trigonal Sn3SSe2(10-10) surface (P-3m1), 3.6 Å film; MACE-MPA-0 (machine-learned potential); surface energy per unit area: 0.35 J/m²
B1 silver(I) chloride(001) surface, 16.3 Å film; PET-OMAD-S (machine-learned potential); surface energy per unit area: 0.18 J/m²
HfZrTiN3 (Imm2), (010) surface, 6.7 Å film; MACE-MPA-0 (machine-learned potential); surface energy per unit area: 1.39 J/m²
B2 NiAl (Pm-3m), (110) surface, 12.1 Å film; MACE-MPA-0 (machine-learned potential); surface energy per unit area: 1.57 J/m²
CaMnO3 (Pnma), (100) surface, 10.6 Å film; LDA (remark: not the ground state; doubtful: it includes the strain energy of another functional's geometry); surface energy per unit area: 1.48 J/m²
rhombohedral InCu3O2(0001) surface (R-3m), 6.5 Å film; r2SCAN; surface energy per unit area: 0.13 J/m²
tetragonal Zr4CP4(100) surface (I4/mmm), 4.6 Å film; PBEsol; surface energy per unit area: 0.84 J/m²
ZrTiN2 (P-6m2), (11-20) surface, 7.6 Å film; PET-MAD-S 1.6 (machine-learned potential); surface energy per unit area: 2.58 J/m²
orthorhombic PtPd3Ni2Si3(010) surface (Amm2), 21.2 Å film; MACE-MPA-0 (machine-learned potential); surface energy per unit area: 1.70 J/m²
orthorhombic Mg2Cu2SnSb(100) surface (Pmn2_1), 4.3 Å film; r2SCAN; surface energy per unit area: 0.88 J/m²
α-PbO2-type SnO2 (Pbcn), (001) surface, 5.3 Å film; PBEsol; surface energy per unit area: 1.42 J/m²
monoclinic Co5Ni(001) surface (P2/m), 18.0 Å film; PBEsol; surface energy per unit area: 2.58 J/m²
cubic LiPd2Sn(110) surface (Fm-3m), 4.4 Å film; LDA (remark: doubtful: it includes the strain energy of another functional's geometry); surface energy per unit area: 1.09 J/m²
tetragonal MoNi(110) surface (P4/mmm), 9.2 Å film; PBEsol; surface energy per unit area: 2.87 J/m²
hexagonal CoCu(11-20) surface (P-6m2), 8.6 Å film; LDA; surface energy per unit area: 2.90 J/m²
orthorhombic Ta2S5(010) surface (Pmmn), 21.9 Å film; PW91 (remark: doubtful: it includes the strain energy of another functional's geometry); surface energy per unit area: 0.48 J/m²